Calculated properties

Compound, System, Functional, Remark, Result
Mg in place of one W atom in the top plane of the W(110) surface, -, BEEF-vdW on rescaled rev-vdW-DF2 geometries, the same calculation in rev-vdW-DF2 missed its lab check on pure metals, "substitution energy (Mg taken from solid Mg, W returned to solid W) -0.15 eV; segregation energy (from the like site 4.4 Å deep, negative if this site is favored) -1.41 eV"
Cu_Pd in Pd(111) (site depth 2.3 Å), -, BEEF-vdW on rescaled rev-vdW-DF2 geometries, the same calculation in rev-vdW-DF2 missed its lab check on pure metals, "substitution energy (Cu taken from solid Cu, Pd returned to solid Pd) -0.31 eV; segregation energy (from the like site 4.5 Å deep, negative if this site is favored) -0.04 eV"
C_Si defect 4.6 Å beneath the Si/Ti-terminated (131) surface of C54 TiSi2, "a < b < c setting, C relaxes off-site", BEEF-vdW on rescaled rev-vdW-DF2 geometries, the same calculation in rev-vdW-DF2 missed its lab check on pure metals, "substitution energy (C taken from gaseous CH4 minus 2 H2, Si returned to solid Si) 4.22 eV"
P_Cu in Cu(110) (site depth 3.7 Å), -, BEEF-vdW on rescaled rev-vdW-DF2 geometries, the same calculation in rev-vdW-DF2 missed its lab check on pure metals, "substitution energy (P taken from gaseous PH3 minus 3/2 H2, Cu returned to solid Cu) 0.09 eV"
C in place of one Pt atom 1.0 Å below the Si-terminated PtSi(011) surface, "axes b < a < c, C relaxes off the site", RPBE on rescaled rev-vdW-DF2 geometries, the same calculation in rev-vdW-DF2 missed its lab check on pure metals, "substitution energy (C taken from gaseous CH4 minus 2 H2, Pt returned to solid Pt) 4.36 eV; segregation energy (from the like site 4.0 Å deep, negative if this site is favored) 0.14 eV"
Cu-doped Rh(100) (one substitutional Cu in the topmost layer), -, r2SCAN+rVV10 on rescaled rev-vdW-DF2 geometries, the same calculation in rev-vdW-DF2 missed its lab check on pure metals, "substitution energy (Cu taken from solid Cu, Rh returned to solid Rh) -0.14 eV; segregation energy (from the like site 3.7 Å deep, negative if this site is favored) -0.54 eV"
Ru_Ti point defect 1.3 Å beneath the Al-terminated (110) surface of γ-TiAl, 4-atom cell indexing, RPBE on rescaled rev-vdW-DF2 geometries, the same calculation in rev-vdW-DF2 missed its lab check on pure metals, "substitution energy (Ru taken from solid Ru, Ti returned to solid Ti) -0.47 eV; segregation energy (from the like site 4.2 Å deep, negative if this site is favored) -0.45 eV"
stepped Ir(211) with one Ir atom at a depth of 2.2 Å replaced by In, -, r2SCAN+rVV10 on rescaled rev-vdW-DF2 geometries, the same calculation in rev-vdW-DF2 missed its lab check on pure metals, "substitution energy (In taken from gaseous InH3 minus 3/2 H2, Ir returned to solid Ir) -1.91 eV; segregation energy (from the like site 4.6 Å deep, negative if this site is favored) -0.46 eV"
single Zn-for-Al substitution in the surface plane of RhAl(110) with mixed Al/Rh termination, -, RPBE on rescaled rev-vdW-DF2 geometries, the same calculation in rev-vdW-DF2 missed its lab check on pure metals, "substitution energy (Zn taken from solid Zn, Al returned to solid Al) 0.83 eV; segregation energy (from the like site 4.3 Å deep, negative if this site is favored) -0.26 eV"
O substituting for one Mo atom at a depth of 3.1 Å in Si-terminated tetragonal MoSi2(112), O displaced from the lattice site after relaxation, RPBE on rescaled rev-vdW-DF2 geometries, the same calculation in rev-vdW-DF2 missed its lab check on pure metals, "substitution energy (O taken from gaseous H2O minus H2, Mo returned to solid Mo) 3.39 eV; segregation energy (from the like site 5.0 Å deep, negative if this site is favored) -0.79 eV"
Co/Si-terminated CoSi(100) with one Si atom 0.6 Å below the surface replaced by Ni, -, BEEF-vdW on rescaled rev-vdW-DF2 geometries, the same calculation in rev-vdW-DF2 missed its lab check on pure metals; the clean slab may be magnetic, "substitution energy (Ni taken from ferromagnetic solid Ni, Si returned to solid Si) 1.45 eV"
single S impurity on a lattice site in the uppermost plane of the stepped (10-15) surface of Ru, -, rev-vdW-DF2, this method missed its lab check on pure metals, "substitution energy (S taken from gaseous H2S minus H2, Ru returned to solid Ru) -2.16 eV; segregation energy (from the like site 3.9 Å deep, negative if this site is favored) -3.89 eV"
substitutional Si on the Ni site 1.6 Å beneath the Ni/Si-terminated (010) surface of NiSi, b < a < c setting, r2SCAN+rVV10 on rescaled rev-vdW-DF2 geometries, "the same calculation in rev-vdW-DF2 missed its lab check on pure metals; metastable, as a structure with a displaced host atom lies lower", "substitution energy (Si taken from solid Si, Ni returned to ferromagnetic solid Ni) 1.96 eV; segregation energy (from the like site 5.0 Å deep, negative if this site is favored) -0.76 eV"
Si_Nb antisite 4.1 Å below the Si-terminated NbSi2(10-12) surface, -, rev-vdW-DF2, this method missed its lab check on pure metals, "substitution energy (Si taken from solid Si, Nb returned to solid Nb) 3.98 eV"
As_Mo in Mo(111) (site depth 2.5 Å), -, BEEF-vdW on rescaled rev-vdW-DF2 geometries, the same calculation in rev-vdW-DF2 missed its lab check on pure metals, "substitution energy (As taken from gaseous AsH3 minus 3/2 H2, Mo returned to solid Mo) 0.21 eV; segregation energy (from the like site 5.2 Å deep, negative if this site is favored) 0.20 eV"
single Cu-for-Al substitution in the surface plane of NiAl(110) with mixed Al/Ni termination, -, rev-vdW-DF2, this method missed its lab check on pure metals, "substitution energy (Cu taken from solid Cu, Al returned to solid Al) 1.33 eV; segregation energy (from the like site 4.2 Å deep, negative if this site is favored) 0.25 eV"